Calculated properties

CsCeCdSe₃ in Cmcm, #63
functional: revTPSS
formation enthalpy: -1.39 eV per atom